{"compound": "a-InZnO (In:Zn = 1:3)", "system": "O atom (bonded to 2 In and 2 Zn; 3.16 Å from the defect) at an O vacancy holding one H (charge +1; as H on metal; the missing O was bonded to 1 In and 3 Zn; nearest metals Zn at 1.9 Å, Zn at 1.9 Å, Zn at 2.5 Å, In at 2.7 Å and In at 3.3 Å)", "method": "LAK on r²SCAN geometries", "remark": "such values missed their lab check; a learned potential made the glass; the structure isn't a minimum in HSE06; the sign means little, as η is near 1", "¹⁷O quadrupolar coupling constant C_Q [MHz]": 1.53}
{"compound": "gaseous SnH(NH2)2", "system": "name: diamidohydridotin", "method": "ωB97M-V//ωB97X-D3(BJ)", "Sn 5p contribution to the orbital occupied by the extra electron at the optimized anion geometry [%]": 53, "Sn 5s contribution to the orbital occupied by the extra electron at the optimized anion geometry [%]": 24, "H 1s contribution to the orbital occupied by the extra electron at the optimized anion geometry [%]": 11, "N 2p contribution to the orbital occupied by the extra electron at the optimized anion geometry [%]": 9, "RMS orbital radius of the additional electron in the relaxed negative ion [Å]": 1.9}
{"compound": "monoclinic hafnium(IV) oxide", "system": "Cu-Si pair (Cu(i)–Si(Hf)), charge +3, C1 symmetry, atom: the defect's Si, with 5 O and 1 Cu as neighbours", "method": "r²SCAN", "on-site force constant along the stiffest axis (all other atoms fixed) [eV/Å²]": 35.2, "intermediate principal value of the onsite force-constant tensor Φ_ii (all other atoms clamped) [eV/Å²]": 31.4, "on-site force constant along the softest direction (all other atoms fixed) [eV/Å²]": 21.5}
{"compound": "Co2 adsorbed on CH3-terminated α-cristobalite SiO2(101) (4.9 Si-CH3/nm²)", "system": "lowest total energy among the structures sampled, no cluster-surface reaction", "method": "PBEsol", "remark": "the same calculation in r2SCAN+rVV10 missed its lab check; rests on an intact structure that is metastable against reacting with the surface; a cluster changed between flat and heaped in this method", "energy released per atom when isolated adatoms aggregate into the cluster (positive if exothermic) [eV]": 1.52, "E_detach (one atom to an isolated adatom) [eV]": 3.05, "energy per atom above the bulk-metal reference [eV]": 3.84, "per-atom atomisation energy of the adsorbed cluster into gas-phase atoms, leaving the clean slab [eV]": 1.98}
{"compound": "H interstitial defect in amorphous InGaZnO4, cooling rate = 3 K/ps", "system": "168-atom model no. 8", "method": "DD-PBE0 + transition-state theory with r²SCAN prefactors", "remark": "a learned potential made the glass; the activation energy is too high, to judge by measurements", "E_a of defect diffusion in charge state +1, 100–400 °C [eV]": 1.29, "log10 of the pre-exponential factor of the diffusion coefficient in cm²/s, q = +1, from 100 to 400 °C": -1.6}
{"compound": "bare W(110)", "system": "reaction MoCl5 → MoCl4* + Cl* at a full inhibitor layer of 1-hexyne (bound by BuCCH → C6H9* + ½ H2; 5.4 per nm²), 1.48 nm² cell", "method": "r²SCAN+rVV10", "remark": "not checked against measurements; an unconfirmed saddle; the adsorbed precursor is ionized, so this holds only at about one per cell; the top may be a constrained point on the way into the layer", "transition-state energy relative to the adsorbed state [eV]": 1.59}
{"compound": "amorphous 1:1:2 indium-gallium-zinc oxide", "system": "In atom (neighbours O at 2.05, 2.07, 2.17, 2.20 and 2.22 Å; nearest metal Zn at 2.92 Å; 2.39 Å from the defect) at an O vacancy (charge +2; the missing O was bonded to 1 In and 3 Zn; nearest metals Zn at 2.0 Å, Zn at 2.0 Å, Zn at 2.3 Å, In at 2.4 Å and In at 3.3 Å)", "method": "r²SCAN ΔSCF", "remark": "not checked against measurements; a learned potential made the glass; includes a lasting rearrangement of the glass; without the cell's charged background, about 0.2 eV higher per unit of positive charge", "ΔBE(In 3d) relative to the In mean in the defect-free film [eV]": 0.45}
{"compound": "rock-salt magnesium monoxide", "system": "substitutional Cu impurity at the Mg site (CuMg)", "method": "r²SCAN with HSE06 band edges", "remark": "a charge may not be stable; the carriers may be the host's own; this method missed its lab check", "maximum stable charge state [e]": 2}
{"compound": "beta-gallium sesquioxide", "system": "substitutional Pt impurity at the Ga site (PtGa), 6-fold O-coordinated Ga site, mean distance 2.00 Å, total magnetic moment 0 μB for q = +1 and 1 μB for q = 0", "method": "DD-r²SCAN", "remark": "such barriers missed their lab check, and real ones can be far lower", "classical electron-capture energy barrier from the crossing of the configuration-coordinate curves, initial charge +1 [eV]": 0.00, "Marcus electron-capture barrier, q = +1 [eV]": 0.00}
{"compound": "Cu5Lu", "space_group": "F-43m, no. 216", "system": "crystal structure from r2SCAN", "method": "LAK + Boltzmann transport with a constant mean free path", "remark": "the same calculation in r2SCAN missed its lab check", "apparent carrier conc. n_Hall at 295 K (from magnitude of avg. R_H) [×10²² cm⁻³]": 6.66, "Hall mobility at 295 K normalized to a 1 nm mean free path [cm²/(V s)]": 0.706}
{"compound": "gas-phase reaction MoCpMe(CO)3 + H2 → MoCpH(CO)3 + CH4", "method": "ωB97M-V//PBE0-D3(BJ)", "remark": "not checked against measurements; oxidative addition wasn't searched", "single-step enthalpy of the transition state relative to separated reactants at 298 K [kJ mol⁻¹]": 200.5, "one-step Gibbs free energy barrier at 298 K and 1 bar relative to the separated reactants [kJ mol⁻¹]": 230, "one-step Gibbs free energy barrier at 500 K and 1 bar relative to the separated reactants [kJ mol⁻¹]": 252, "one-step Gibbs free energy barrier at 700 K and 1 bar relative to the separated reactants [kJ mol⁻¹]": 274}
{"compound": "Sr-doped, O-deficient tetragonal ZrO2 (P42/nmc) with Sr on 3.12% of cation sites and compensating vacancies on 1.56% of O sites", "system": "ε_xx = ε_yy = 0% referred to the polar phase's (111) plane, this phase's own lowest-energy orientation, one SQS realization, Zr31SrO63", "method": "r²SCAN+rVV10", "remark": "this method missed its lab check", "energy difference from the polar Pca2_1 film, E − E_film(Pca2_1) [meV per formula unit]": 18.5}